| formula | system | theory | remark | result |
|---|---|---|---|---|
| amorphous SiO2 surface carrying 4.1 × 10¹⁴ OH/cm² | band of the Si-O stretch of OH bonded to Si (mixed with the motion of the slab's own bonds; one mode per cell) at the reacting site after the step O-H* + SiPh(OMe)3 → O-SiPh(OMe)2* + MeOH, cell area 1.5 nm² | rev-vdW-DF2 | one small patch, and a learned potential made the glass; the product may have lower forms | average interatomic distance in the bonds that stretch 1.619 angstrom |
| otherwise clean Si(001)-2×1 | band of the Si-Cl stretch of Cl bonded to Si (mixed with the motion of the slab's own bonds; one mode per cell) at the reacting site before the step Cl* + H* → HCl(g) (at the two atoms of one dimer (Si-Cl and Ge-H)), 2.4 nm² cell | r²SCAN+rVV10 | - | average interatomic distance in the bonds that stretch 2.075 angstrom; axial component of the bond's Cartesian interatomic force constant 13.7 eV/Å²; assigned motion's contribution to the vibrational band 68 % |